First-principles data

aluminum arsenide (space group #216), keeping the AlP lattice | HSE06@PBE | calculated electronic band gap 1.9 eV; vs expt.: unstrained AlAs (F-43m): band gap 2.16 eV (298 K)
fluorite cadmium fluoride | vdW-DF-C09 | calculated electronic band gap 2.9 eV; vs expt.: band gap 8.0 eV (approximate value)
Al3 As4 In1 (space group #215), +2.25% strain applied along the [001] axis | PBEsol | calculated electronic band gap 1.0 eV
Mg2 O2 P1 Sc1 (space group #139), 8 GPa | PBE | calculated electronic band gap 0.0 eV
Cd1 Mg1 O3 Sn1 (space group #25) | TPSS | calculated electronic band gap 0.8 eV
Ir1 O4 Ta1 (space group #14) | AM05 | calculated electronic band gap 0.2 eV
As2 C1 Ca3 Ta1 (space group #187) | PW91 | calculated electronic band gap 0.0 eV
Ca1 Co2 Mg9 (space group #191) | PBEsol | calculated electronic band gap 0.0 eV